{"formula": "alpha-calcium silicon nitride", "xc": "r²SCAN", "conduction-band density-of-states effective mass [m0]": 3.7, "conduction-band effective DOS at 300 K [cm^-3]": 1.8e+20, "energy offset of the second conduction band from the first [eV]": 0.00, "effective mass (holes) [m0]": 3.1, "m*_DOS,h [m0]": 4.6, "effective valence band density of states (300 K) [cm^-3]": 2.5e+20}
{"formula": "OsF6", "sg": "Pnma", "xc": "r2SCAN+rVV10", "conduction-band density-of-states effective mass [m0]": 22, "conduction-band effective DOS at 300 K [cm^-3]": 2.6e+21, "spacing of the two lowest conduction bands in the spin channel of the CBM [eV]": 0.00, "effective mass (holes) [m0]": 31, "m*_DOS,h [m0]": 17, "effective valence band density of states (300 K) [cm^-3]": 1.7e+21}
{"formula": "PuHCl5", "sg": "C2/c, #15", "xc": "r2SCAN+rVV10", "conduction-band density-of-states effective mass [m0]": 3.5, "conduction-band effective DOS at 300 K [cm^-3]": 1.6e+20, "spacing of the two lowest conduction bands in the spin channel of the CBM [eV]": 0.00, "exchange splitting between the conduction band minima of the two spin channels [eV]": 1.28, "effective mass (holes) [m0]": 7.9, "m*_DOS,h [m0]": 4.0}
{"formula": "PbCeV2O8", "sg": "I-4m2", "xc": "r²SCAN", "conduction-band density-of-states effective mass [m0]": 47, "conduction-band effective DOS at 300 K [cm^-3]": 8e+21, "energy offset of the second conduction band from the first [eV]": 0.00, "effective mass (holes) [m0]": 1.3, "m*_DOS,h [m0]": 2.0, "effective valence band density of states (300 K) [cm^-3]": 6.9e+19}
{"formula": "ZrMo2O8", "sg": "P-3m1", "xc": "r²SCAN", "conduction-band density-of-states effective mass [m0]": 1.9, "conduction-band effective DOS at 300 K [cm^-3]": 6.5e+19, "energy offset of the second conduction band from the first [eV]": 0.00, "effective mass (holes) [m0]": 5.8, "m*_DOS,h [m0]": 15, "effective valence band density of states (300 K) [cm^-3]": 1.5e+21}
{"formula": "Sb2Te2Se", "sg": "R3m", "xc": "r2SCAN+rVV10", "conduction-band density-of-states effective mass [m0]": 0.51, "conduction-band effective DOS at 300 K [cm^-3]": 9.1e+18, "energy offset of the second conduction band from the first [eV]": 0.15, "effective mass (holes) [m0]": 0.28, "m*_DOS,h [m0]": 0.37, "effective valence band density of states (300 K) [cm^-3]": 5.6e+18}
{"formula": "LaMgB5O10 (lanthanum magnesium borate)", "sg": "P21/c, #14", "xc": "r²SCAN", "conduction-band density-of-states effective mass [m0]": 31, "conduction-band effective DOS at 300 K [cm^-3]": 4.2e+21, "energy offset of the second conduction band from the first [eV]": 0.00, "effective mass (holes) [m0]": 16, "m*_DOS,h [m0]": 13, "effective valence band density of states (300 K) [cm^-3]": 1.2e+21}
{"formula": "SnCaTeO6", "sg": "P312, #149", "xc": "r²SCAN", "conduction-band density-of-states effective mass [m0]": 0.44, "conduction-band effective DOS at 300 K [cm^-3]": 7.3e+18, "energy offset of the second conduction band from the first [eV]": 3.06, "effective mass (holes) [m0]": 5.5, "m*_DOS,h [m0]": 7.9, "effective valence band density of states (300 K) [cm^-3]": 5.6e+20}
{"formula": "Rb3NaMn2Br8", "sg": "P-3m1", "xc": "r2SCAN+U+rVV10", "conduction-band density-of-states effective mass [m0]": 0.46, "conduction-band effective DOS at 300 K [cm^-3]": 7.8e+18, "spacing of the two lowest conduction bands in the spin channel of the CBM [eV]": 0.35, "effective mass (holes) [m0]": 2.5, "m*_DOS,h [m0]": 5.3, "effective valence band density of states (300 K) [cm^-3]": 3e+20}
{"formula": "Cd2LiNaF6", "sg": "R3, #146", "xc": "r²SCAN", "conduction-band density-of-states effective mass [m0]": 0.53, "conduction-band effective DOS at 300 K [cm^-3]": 9.6e+18, "energy offset of the second conduction band from the first [eV]": 4.00, "effective mass (holes) [m0]": 3.9, "m*_DOS,h [m0]": 13, "effective valence band density of states (300 K) [cm^-3]": 1.2e+21}
{"formula": "BiYO3", "sg": "C2/c, #15", "xc": "r²SCAN", "conduction-band density-of-states effective mass [m0]": 0.70, "conduction-band effective DOS at 300 K [cm^-3]": 1.5e+19, "energy offset of the second conduction band from the first [eV]": 0.48, "effective mass (holes) [m0]": 5.6, "m*_DOS,h [m0]": 11, "effective valence band density of states (300 K) [cm^-3]": 8.8e+20}
{"formula": "PuMgK2Se4", "sg": "P2/m, #10", "xc": "r2SCAN+rVV10", "conduction-band density-of-states effective mass [m0]": 10, "conduction-band effective DOS at 300 K [cm^-3]": 8.4e+20, "spacing of the two lowest conduction bands in the spin channel of the CBM [eV]": 0.00, "effective mass (holes) [m0]": 2.8, "m*_DOS,h [m0]": 4.2, "effective valence band density of states (300 K) [cm^-3]": 2.2e+20}